Computed values

MgVRu₂ (P4/mmm) by DFT (r2SCAN) → resistivity from phonons at 300 K (in the basal plane) 13.06 μΩ cm, resistivity from phonons at 300 K (along c) 37.17 μΩ cm, electron-phonon coupling constant λ 0.465, electrons' mean free path at 300 K 7.397 nm
Al₂Se₃ (Cc), (001)-plane biaxial strain: +2% by DFT (PBEsol) (remark: without LO-TO splitting) → highest zone-center phonon 412 cm-1
Li2Al2SeTe3 (P3m1) by rMS-RPBEl → computed band gap 0.00 eV
SiO₂ (C2), -2.4% biaxial (010) strain at constant perpendicular cell length by hybrid DFT (HSE06) → lowest optical phonon at the zone centre (negative if imaginary) 39.06 cm⁻¹
LiZrRhPb (F4̄3m) by DFT (PBEsol) → bulk modulus 127 GPa
ReB₃ (R3̄m) by r²SCAN+SOC → formation energy -0.10 eV/atom
Cd3HgSb4As3P (R3m) by hybrid DFT (HSE06) → formation energy 0.13 eV/atom
CsTlPdS2 (Cm) by DFT (r2SCAN) → highest zone-centre vibration of the computed cell 318.7 cm⁻¹